DFT results

crystal, symmetry, method, remark, energy relative to the anatase structure [meV/atom]
fluorite TiO2, Fm-3m, LDA, doubtful: it includes the strain energy of another functional's geometry, 214.1